Computed values

With r²SCAN ΔSCF, we obtain for O on N's site next to Sc on Al's site in wurtzite AlN (space group P63mc) (charge -1, atom: Sc with 3 N at 2.06 to 2.21 Å and 1 O at 2.08 Å, part of the defect) (remark: such values missed their lab check, which had only other elements) a core-level Sc 2p binding-energy shift (relative to Sc on Al's site at charge 0) of -1.47 eV, an initial-state part of the Sc 2p shift (relative to Sc on Al's site at charge 0) of -0.70 eV and a final-state (screening) part of the Sc 2p shift (relative to Sc on Al's site at charge 0) of -0.77 eV. Calculations on Sc on Ga's site next to interstitial Li in wurtzite GaN (space group P63mc) (charge +1, atom: Sc with 4 N at 2.05 to 2.08 Å, part of the defect) with r²SCAN ΔSCF (remark: such values missed their lab check, which had only other elements) yield a core-level Sc 2p binding-energy shift (relative to Sc on Ga's site at charge 0) of 0.44 eV, an initial-state part of the Sc 2p shift (relative to Sc on Ga's site at charge 0) of 0.44 eV and a final-state (screening) part of the Sc 2p shift (relative to Sc on Ga's site at charge 0) of 0.00 eV. Calculations on the Sc–O complex (Sc_Si–Oᵢ) in 4H-carborundum (4H polytype, charge -3, on the Si site with 4 C at 1.88 to 1.89 Å, atom: Sc with 1 O at 1.98 Å and 4 C at 2.15 to 2.23 Å, part of the defect) with PBEsol ΔSCF on r²SCAN geometries (remark: such values missed their lab check, which had only other elements) yield a core-level Sc 2p binding-energy shift (relative to Sc on Si's site at charge -1) of -0.87 eV. Calculations on Mg on Hf's site next to Sc on Hf's site in HfZrO4 (space group Pc) (polar orthorhombic phase, Hf and Zr in alternate (001) planes, charge -1, atom: Sc with 7 O at 2.10 to 2.37 Å, part of the defect) with HSE06 ΔSCF on r²SCAN geometries (remark: such values missed their lab check, which had only other elements) yield a core-level Sc 2p binding-energy shift (relative to Sc on Hf's site at charge -1) of 0.06 eV.